First-principles data

Crystal, Symmetry, System, Theory, Remark, Result, expt.
Ni2CuAl3, Pm, -, PBEsol, -, volume 12.6 Å³/atom, -
Li2Pt, P6/mmm, -, PET-OMat-S (machine-learned potential), -, elastic constant C44 18.21 GPa; Poisson's ratio (Hill average) 0.303; longitudinal speed of sound in a polycrystal 3.565 km/s; transverse speed of sound in a polycrystal 1.895 km/s; elastic Debye temperature 264.6 K, -
AgAlV3O8, Cm, -, r²SCAN, -, "calculated gap between filled and empty bands at the mesh's k-points, which can be wider than the band gap (0 if under 0.1 eV) 0.00 eV", -
tetragonal SbSe2F, No. 131, -, PBEsol, -, density of states within about 0.2 eV of the Fermi level 0.774 states/eV per atom, -
tetragonal ZrHfSr2O6, No. 83, in the Sr2HfTiO6 lattice, PBEsol, -, mean electron effective mass 0.48 m_e, -
monoclinic Ni2PdPtSi4, No. 6, -, RPBE, -, density of states within about 0.2 eV of the Fermi level 0.342 states/eV per atom, -
CoAgZn2, P4/mmm, +0.5% biaxial strain in the (001) plane, PW91, -, mean Fermi velocity 4.873 10⁵ m/s, -
rhombohedral BiFeO3, R3c, +2.25% biaxial strain in the (0001) plane, TPSS, -, net magnetic moment 0.00 μB/atom, "BiFeO3 (perovskite): saturation moment per atom = 0.01 μB (in a saturating field, 5 K, weak ferromagnetism of canted antiferromagnet, epitaxial film, SQUID magnetometry)"
orthorhombic Pt2CoSi6, No. 71, at p = 2.5 GPa, PBEsol, -, volume 14.5 Å³/atom, -
rhombohedral NbBiLi2O6, No. 146, "+2% biaxial strain in (10-10), no Poisson relaxation", PBE, -, calculated band gap 1.14 eV, -
tetragonal Al2GaPAs2, No. 119, biaxially strained by +3% in the (001) plane, PBE, without LO-TO splitting, highest zone-center phonon frequency 384 cm-1, -
hexagonal Zn2HgTe3, No. 186, -, r²SCAN, -, calculated smallest direct gap 0.686 eV, -
tetragonal ZrSi4C5, No. 82, -, PBE, -, calculated smallest direct gap 1.999 eV, -
monoclinic V2MnCoO7, No. 5, -3% uniaxial strain parallel to [010], PBEsol, -, lattice constant a 6.270 Å; lattice constant b 8.200 Å; lattice constant c 5.085 Å; density 4.272 g/cm³; mean distance to the nearest neighbour 1.769 Å; shortest distance from O to its first shell of neighbours 1.668 Å, -
WMo3S8, Pmm2, "+3% biaxial strain in the (010) plane, other dimensions held", rev-vdW-DF2, -, mean electron effective mass 0.61 m_e, -
GeI2, -, sheet, WC, -, hole mass (harmonic mean over directions) 0.884 m_e, -